Simulation summary

Within PET-MAD (a learned potential, unrelaxed), Sb_Si at the a-Co0.50Si0.50/Si contact (sample 2, plane 1, site 3, neighbours: 4 Co, 2 Si) is found to have a segregation energy from the bulk of -0.579 eV.
Within r2SCAN (CP2K, on a learned potential's structure), O hopping along CH2(for O)-Si⁴⁺-SiH2(for O) at a Si(001)/SiO2 interface, model B (around 30: Si-O-Si 153° and 157°) at -1.5% strain is found to have an energy change in the hop of -2.01 eV and a migration barrier of 3.20 eV.